r²SCAN+rVV10 run on VCr2CoAs3 (C2/m) finished: largest atomic moment = 3.42 μB, magnetisation = 0.44 T, size of the spin polarisation at Fermi level = 83 %, lead of parallel spins over the best other order = -19 meV per magnetic atom
r²SCAN+U run on GaIn3Fe3MnO12 (Cmcm) finished: formation energy = -1.86 eV/atom
r2SCAN meta-GGA run on TiNbMn4 (P63mc) finished: largest atomic moment = 2.94 μB, magnetisation = 0.00 T, size of the spin polarisation at Fermi level = 0.00 %
r2SCAN meta-GGA run on WB6 (P-1) finished: density = 7.03 g/cm³, energy above competing phases = 70 meV/atom, cohesive energy = 6.55 eV/atom, states at Fermi level = 0.09 per eV per atom
LDA+U run on V3P2O8 (Cmce) finished: twist of the spin spiral, by the generalised Bloch theorem = 274 ° per nm
r2SCAN meta-GGA run on L12 Pd3Ti (Pm-3m) finished: density = 10.33 g/cm³, cohesive energy = 4.90 eV/atom, states at Fermi level = 0.304 per eV per atom
r2SCAN meta-GGA run on CdF2 (P4_2/mnm) finished: density = 5.46 g/cm³, cohesive energy = 3.39 eV/atom; vs observed: CdF2 (Fm-3m): density 6.33 g/cm³ (298 K), cohesive energy 3.322 eV per atom
r²SCAN+U run on Cu2TiO4 (C2/m) finished: net magnetic moment = 0.00 μB/atom